Q: What does ωB97X-D3(BJ) give for the product complex for the gas-phase ligand-exchange reaction TaH(CH₃O)₄ + SiH₄ → TaH₂(CH₃O)₃ + SiH₃OCH₃ (spin-zero state)?
A: The Ta-O distance (bond that the reaction breaks) is 2.29 Å, the Ta-O Mayer bond order (bond that the reaction breaks) is 0.27, the Si-H distance (bond that the reaction breaks) is 2.06 Å, the Si-H Mayer bond order (bond that the reaction breaks) is 0.20, the Ta-H distance (bond that the reaction forms) is 1.84 Å and the Ta-H Mayer bond order (bond that the reaction forms) is 0.75.